ωB97X-D3(BJ) gives gaseous NiF(iPr-amd)⁺ (quartet, cation of: (N,N'-diisopropylacetamidinato)fluoronickel) (remark: a ground state's spin is unsure) a Hirshfeld charge on the Ni atom of 0.51 e, a Hirshfeld charge on the F atom of -0.29 e, a Hirshfeld charge on the N,N'-diisopropylacetamidinato ligand of 0.78 e, a Hirshfeld spin population on the Ni atom of 1.71, a Hirshfeld spin population on the F atom of 0.17 and a Hirshfeld spin population on the N,N'-diisopropylacetamidinato ligand of 1.12.
ωB97X-D3(BJ) gives gaseous Ni(OH)(hfac)⁺ (doublet, cation of: (hexafluoroacetylacetonato)(hydroxo)nickel) (remark: a ground state's spin is unsure) a Hirshfeld charge on the Ni atom of 0.53 e, a Hirshfeld charge on the hydroxo ligand of -0.09 e, a Hirshfeld charge on the hexafluoroacetylacetonato ligand of 0.56 e, a Hirshfeld spin population on the Ni atom of 1.55, a Hirshfeld spin population on the hydroxo ligand of 0.36 and a Hirshfeld spin population on the hexafluoroacetylacetonato ligand of -0.91.
ωB97X-D3(BJ) predicts that gaseous NiMe2(tmeda)⁺ (doublet, cation of: dimethyl(tetramethylethylenediamine)nickel) has a Hirshfeld charge on the Ni atom of 0.28 e, a least positive Hirshfeld charge on one methyl ligand of 0.00 e, a most positive Hirshfeld charge on one methyl ligand of 0.02 e, a Hirshfeld charge on the tetramethylethylenediamine ligand of 0.70 e, a Hirshfeld spin population on the Ni atom of 0.98 and a lowest Hirshfeld spin population on one methyl ligand of -0.07.